{"formula": "elementary step CH3CH2CH2* → CH3CHCH2* + H* at the Co/Si-terminated (110) surface of CoSi2", "xc": "harmonic transition-state theory on RPBE//rev-vdW-DF2", "log₁₀ of the forward rate constant kf (s⁻¹) at 200 °C": 5.8, "log₁₀ of the forward rate constant kf (s⁻¹) at 300 °C": 7.0, "log₁₀ of the forward rate constant kf (s⁻¹) at 400 °C": 8.0, "log10 kb (s⁻¹ per site, unit coverages) at 300 °C": 6.5}
{"formula": "MgZnO2 (Pmc21) with 6.25% of the Zn sites occupied by W (1.3×10²¹ cm⁻³)", "case": "ordered alloy, periodic array of neutral dopants, at the undoped r2SCAN lattice, site symmetry 1, no spin-orbit coupling", "xc": "HSE06 on r2SCAN geometries", "remark": "not checked against measurements; another form is close in energy, and other methods may prefer it", "theoretical mean energy of the in-gap dopant band (minority spin, VBM = 0) [eV]": 2.80, "theoretical bottom of the in-gap minority-spin impurity band, measured from the valence band maximum [eV]": 2.57, "theoretical height of the minority-spin in-gap dopant band top above the VB edge [eV]": 2.85, "degree of filling of the minority-spin dopant band in the forbidden gap [%]": 100, "dopant (W) contribution to the spin-minority defect band in the gap [%]": 26, "contribution from the neighbours of W to the impurity band in the band gap (minority spin) [%]": 17}